Simulation summary

Formula  Symmetry  Theory  Mean atomic volume [Å³ per atom]
La3Se2SF3  R32  r²SCAN+SOC  20.9
Y2Zn4Al3Ga  C222  r²SCAN+rVV10  17.9